DFT-PBE run on ZrTiSe4 (P21/m) finished: energy of formation = -1.1 eV per atom
DFT (LDA) run on SnAs2CSe5 (P3m1) (remark: doubtful: it includes the strain energy of another functional's geometry) finished: energy of formation = 0.4 eV per atom
MACE-MPA-0 (machine-learned potential) run on PtGe2 (Cmce) finished: energy of formation = -0.3 eV per atom
SevenNet-l3i5 (machine-learned potential) run on HfZr2N3 (C2/m), C2/m order finished: energy of formation = -1.8 eV per atom
optB88-vdW run on SbBN2 (P-6m2) finished: energy of formation = 1.5 eV per atom
DFT (r2SCAN) run on antiperovskite Y3InC finished: energy of formation = -0.7 eV per atom
PET-MAD-S 1.6 (machine-learned potential) run on InH2F (P4/mmm) finished: energy of formation = -0.7 eV per atom
DFT-PBE run on Cr3Fe2Si3 (Ibam) finished: energy of formation = -0.3 eV per atom
DFT-PBEsol run on Fe2CoNi (P4/mmm) finished: energy of formation = 0.0 eV per atom
DFT-PBE run on HfO2 (Pca2_1) finished: energy of formation = -3.5 eV per atom [experiment: HfO2 (phase not stated): formation enthalpy -1113.7 kJ/mol]
DFT-PBEsol run on CoPdB (Fmmm) finished: energy of formation = 0.0 eV per atom
DFT-PBEsol run on Mn3Cu3ZnAl5 (P4mm) finished: energy of formation = -0.2 eV per atom
BLYP run on MgSnN2 (R3m) finished: energy of formation = -0.4 eV per atom
SCAN run on WTeO6 (P4/mmm) (remark: doubtful: it includes the strain energy of another functional's geometry) finished: energy of formation = -1.5 eV per atom
DFT-PBEsol run on VMn2 (P63/mmc) finished: energy of formation = -0.2 eV per atom
PET-OMat-S (machine-learned potential) run on ordered Ta0.25Nb0.75N (Pmm2) finished: energy of formation = -1.2 eV per atom